According to DFT (LDA), the calcium rhodium boride CaRh2B2 (Fddd, no. 70) has a near-Fermi-level density of states (DOS, window half-width ≈ 0.2 eV) of 0.203 states/eV per atom.

According to DFT-PBEsol, intermetallic LaHfAu2Ga2(11-20) (P-6m2, no. 187) (t_film = 4.4 Å) has a near-Fermi-level density of states (DOS, window half-width ≈ 0.2 eV) of 1.164 states/eV per atom.

According to r2SCAN+D3(BJ)-ATM, AlB2 (P6/mmm) has a near-Fermi-level density of states (DOS, window half-width ≈ 0.2 eV) of 0.115 states/eV per atom.

According to DFT (r2SCAN), intermetallic RhZn2Ga(0001) (P63/mmc, no. 194) (t_film = 11.9 Å) has a near-Fermi-level density of states (DOS, window half-width ≈ 0.2 eV) of 0.473 states/eV per atom.

According to r2SCAN+D3(BJ), the (0 0 1) face of tantalum niobium oxide TaNb2O6 (P42/mnm, no. 136) (t_film = 8.7 Å) has a near-Fermi-level density of states (DOS, window half-width ≈ 0.2 eV) of 0.413 states/eV per atom.

According to DFT (LDA), intermetallic CoSn4(0 1 0) (Ccce, no. 68) (t_film = 23.0 Å) (remark: doubtful) has a near-Fermi-level density of states (DOS, window half-width ≈ 0.2 eV) of 0.388 states/eV per atom.

According to r2SCAN+rVV10, intermetallic Ag2In3(1 0 0) (C2/m, no. 12) (t_film = 13.5 Å) has a near-Fermi-level density of states (DOS, window half-width ≈ 0.2 eV) of 0.358 states/eV per atom.

At the DFT-PBEsol level, intermetallic Ta4PtNi(1 0 1) (P4/mcc, no. 124) (t_film = 7.8 Å) shows a near-Fermi-level density of states (DOS, window half-width ≈ 0.2 eV) of 0.948 states/eV per atom.

According to DFT-PBEsol, the (100) surface of LaPt2B2C (I4/mmm) (5.8 Å film) has a near-Fermi-level density of states (DOS, window half-width ≈ 0.2 eV) of 0.500 states/eV per atom.

According to DFT (r2SCAN), intermetallic SrPtAuAl5 (Imm2, no. 44) has a near-Fermi-level density of states (DOS, window half-width ≈ 0.2 eV) of 0.241 states/eV per atom.

According to DFT-PBEsol, a thin (0001)-oriented layer of intermetallic Fe7Ni2 (~7 Å slab cut parallel to {111} of the cubic parent structure, with Co occupying the outermost Fe sites) has a near-Fermi-level density of states (DOS, window half-width ≈ 0.2 eV) of 1.030 states/eV per atom, a spin polarisation in the vicinity of the Fermi level of -68.94 % and a max. atomic spin moment ms of 2.727 μ_B.

According to rev-vdW-DF2, a sheet of NbBSe (R-3m) (1 layer) has a near-Fermi-level density of states (DOS, window half-width ≈ 0.2 eV) of 0.251 states/eV per atom.

According to DFT (r2SCAN), the (1 0 0) face of strontium platinum zinc germanide SrPt2ZnGe (I-4m2, no. 119) (t_film = 4.3 Å) has a near-Fermi-level density of states (DOS, window half-width ≈ 0.2 eV) of 0.452 states/eV per atom.

According to DFT-PBEsol, the (1 0 0) face of vanadium platinum silicide V2PtSi2 (P4/mbm, no. 127) (t_film = 6.2 Å) has a near-Fermi-level density of states (DOS, window half-width ≈ 0.2 eV) of 0.833 states/eV per atom.

At the DFT-PBEsol level, intermetallic NbCuAl(1 0 0) (I4mm, no. 107) (t_film = 8.6 Å) shows a near-Fermi-level density of states (DOS, window half-width ≈ 0.2 eV) of 0.367 states/eV per atom.

At the DFT (r2SCAN) level, the (110) surface of La4PdAg3 (P4/mmm) (10.6 Å film) (remark: doubtful) shows a near-Fermi-level density of states (DOS, window half-width ≈ 0.2 eV) of 0.916 states/eV per atom.

According to DFT-PBEsol, the (11-20) surface of BaCuTeO6 (P312) (5.1 Å film) has a near-Fermi-level density of states (DOS, window half-width ≈ 0.2 eV) of 1.175 states/eV per atom.

According to HSE12s, the (1 0 0) face of cobalt nickel indium antimonide CoNiInSb (P21, no. 4) (t_film = 19.4 Å) has a near-Fermi-level density of states (DOS, window half-width ≈ 0.2 eV) of 0.272 states/eV per atom.

According to HISS+SOC, RuNi2Ga3 (P4/mmm) has a near-Fermi-level density of states (DOS, window half-width ≈ 0.2 eV) of 0.235 states/eV per atom.

According to hybrid DFT (HSE06), intermetallic VCu2(10-10) (P6/mmm, no. 191) (t_film = 17.9 Å) has a near-Fermi-level density of states (DOS, window half-width ≈ 0.2 eV) of 0.350 states/eV per atom.

At the DFT-PBEsol level, the (0 0 1) face of nickel vanadium oxide NiVO4 (C2/m, no. 12) (t_film = 12.0 Å) shows a near-Fermi-level density of states (DOS, window half-width ≈ 0.2 eV) of 0.290 states/eV per atom, a spin polarisation in the vicinity of the Fermi level of -8.68 % and a max. atomic spin moment ms of 0.844 μ_B.

At the r2SCAN+SOC level, intermetallic Pd3Au2Al(0 1 0) (Cmmm, no. 65) (t_film = 12.4 Å) shows a near-Fermi-level density of states (DOS, window half-width ≈ 0.2 eV) of 0.276 states/eV per atom.

At the vdW-DF3-opt1 level, intermetallic Ta6Ru5Rh(1 0 0) (C2/m, no. 12) (t_film = 18.7 Å) shows a near-Fermi-level density of states (DOS, window half-width ≈ 0.2 eV) of 0.794 states/eV per atom.

At the DFT-PBEsol level, intermetallic PdAg3(1 0 0) (Pmmn, no. 59) (t_film = 7.0 Å) (remark: doubtful) shows a near-Fermi-level density of states (DOS, window half-width ≈ 0.2 eV) of 0.313 states/eV per atom.

According to rMS-RPBEl, the (100) surface of BaMg2AuSi (I4mm) (6.8 Å film) (remark: doubtful) has a near-Fermi-level density of states (DOS, window half-width ≈ 0.2 eV) of 0.561 states/eV per atom.

According to hybrid DFT (HSE06), intermetallic Mo4Rh5Zn (P4/mmm, no. 123) has a near-Fermi-level density of states (DOS, window half-width ≈ 0.2 eV) of 0.422 states/eV per atom.

According to DFT-PBEsol, the (10-10) face of barium lanthanum telluride BaLaTe2 (R-3m, no. 166) (t_film = 5.4 Å) has a near-Fermi-level density of states (DOS, window half-width ≈ 0.2 eV) of 0.927 states/eV per atom.

At the DFT (r2SCAN) level, the (10-10) face of molybdenum cobalt nickel silicide Mo2CoNi2Si4 (P-3m1, no. 164) (t_film = 6.5 Å) shows a near-Fermi-level density of states (DOS, window half-width ≈ 0.2 eV) of 0.573 states/eV per atom.

According to hybrid DFT (HSE06), the (101) surface of Mg8Bi (I4/mmm) (12.1 Å film) has a near-Fermi-level density of states (DOS, window half-width ≈ 0.2 eV) of 0.416 states/eV per atom.

According to WC, the (001) surface of TiWSi4 (C2/m) (14.1 Å film) has a near-Fermi-level density of states (DOS, window half-width ≈ 0.2 eV) of 0.502 states/eV per atom.

According to DFT (r2SCAN), intermetallic BaCa4Zn(1 1 0) (P4/mmm, no. 123) (t_film = 8.1 Å) (remark: doubtful) has a near-Fermi-level density of states (DOS, window half-width ≈ 0.2 eV) of 1.160 states/eV per atom.

According to rVV10, a 2D sheet of Ti2CF2 MXene (thickness 1 layer) has a near-Fermi-level density of states (DOS, window half-width ≈ 0.2 eV) of 0.388 states/eV per atom.